compound; symmetry; functional; remark; bulk modulus K [GPa]
MgZnY4O8; F-43m; DFT-HSE06; -; 128
tetragonal Bi3Mg4Rb; P4/mmm; DFT-PBEsol; -; 22
CaCdBr2; R-3m; PET-OMat-S (machine-learned potential); doubtful: it relaxed to a cell whose proportions differ from the given one's by over 8%; 8
tetragonal Ni5CuLi2; I4/mmm; PET-OMat-S (machine-learned potential); -; 130
trigonal Ga2Au2MgSr; P-3m1; DFT-HSE06; -; 65
trigonal ZnMgSe2; P3m1; DFT-PBEsol; -; 55
tetragonal Cu2LuLaO2Te2; P4mm; DFT-r2SCAN; -; 78
tetragonal CoWZrSi2; I-4m2; DFT-HSE06; doubtful; 183
trigonal Ga2ZnIr2Mg; P-3m1; DFT-PBEsol; -; 158
orthorhombic MgRb2O2; Ibam; BEEF-vdW; -; 32
cubic CuMn4Zr; F-43m; SevenNet-l3i5 (machine-learned potential); -; 200
trigonal ZnAt2; P-3m1; rVV10; -; 22
Hg5S2Se3; I-4m2; Stillinger-Weber (force field); -; 58
cubic Mn2MoSi; Fm-3m; DFT-PBEsol; -; 285
orthorhombic PtTa; Pmma; DFT (LDA); -; 281
orthorhombic HgCd3S2Se2; Pmm2; DFT-PBEsol; -; 56
monoclinic GaIn2AlPSb3; Pm; DFT-PBEsol; -; 50
tetragonal SnIn2ZnSb4; I-42m; DFT (LDA); -; 48
cubic Mg4Sr3Ba; Im-3m; DFT-PBEsol; -; 20
orthorhombic Al2S2Se; Imm2; MACE-MPA-0+D3(BJ) (machine-learned potential); -; 47
Mo3GaC2; P63/mmc; DFT-PBEsol; -; 238
tetragonal NiW2Ta3; P4/mmm; DFT-HSE06; -; 241
orthorhombic Cu2Co3Ge; Cmmm; MACE-MPA-0 (machine-learned potential); -; 175
triclinic Ru3As7P5; P1; CAM-B3LYP; -; 129
AlCoIrNi; Pmmm; SevenNet-0 (machine-learned potential); doubtful: it relaxed to a cell whose proportions differ from the given one's by over 8%; 165
tetragonal Cd2BeSTe2; I-4m2; DFT-PBEsol; -; 53
trigonal TiZrHfS6; P312; HSE06+D3(BJ); -; 48
triclinic GaIn3S2Se4; P1; SevenNet-0+D3(BJ) (machine-learned potential); -; 31
tetragonal Al4PAs3; I-42m; DFT-r2SCAN; -; 80
tetragonal PbCo2LaSi; I4mm; PET-OMat-S (machine-learned potential); -; 79
tetragonal ZnAgCd2; P4mm; PET-MAD-S 1.6 (machine-learned potential); doubtful: it relaxed to a cell whose proportions differ from the given one's by over 8%; 69
tetragonal AgTiSc; P4/nmm; DFT-PBEsol; -; 95